lanthanum yttrium oxide, slab cut parallel to the (010) plane, about 8 Å thick, orientation given in the ordered crystal's axes, with lutetium in place of the outermost lanthanum by HSE06@PBE -> electron affinity χ 1.70 eV
wurtzite aluminum antimonide(11-20) (space group P6_3mc, hexagonal), film thickness 6.6 Å by HSE06@PBE -> electron affinity χ 4.25 eV [expt.: AlSb (zincblende, F-43m): electron affinity = 3.65 eV]
TiSiC2(11-20) (space group P3m1, trigonal), film thickness 8.1 Å by DFT (PBE) -> electron affinity χ 3.33 eV
ordered W0.5Mo0.5Se2 (space group Pmmn, orthorhombic), isolated sheet, 3-layer by WC -> electron affinity χ 4.01 eV
Sn2GeS2Se4, isolated sheet by DFT (PBE) (remark: doubtful) -> electron affinity χ 5.08 eV
ordered Cd0.5Hg0.5Te(11-20) (space group P3m1, trigonal), film thickness 4.5 Å by optB88-vdW -> electron affinity χ 3.20 eV
wurtzite aluminum nitride(10-10) (space group P6_3mc, hexagonal), film thickness 13.6 Å by r2SCAN meta-GGA -> electron affinity χ 2.72 eV [expt.: AlN (P63mc): electron affinity = 1.9 eV]
In2AlSb3 (space group I-4m2), (100) surface, 9.1 Å film by DFT (PBEsol) -> electron affinity χ 3.97 eV
chalcopyrite copper gallium telluride(110) (space group I-42d, tetragonal), film thickness 6.4 Å by r2SCAN meta-GGA -> electron affinity χ 4.57 eV
cesium triiodide(001) (space group Pnma, orthorhombic), film thickness 10.5 Å by HSE06@PBE -> electron affinity χ 3.79 eV
Mo2SSe2Te (space group P2_1/m, monoclinic), isolated sheet, 2-layer by HSE06@PBE -> electron affinity χ 3.62 eV
HfSSe, isolated sheet by DFT (PBE) (remark: doubtful) -> electron affinity χ 5.08 eV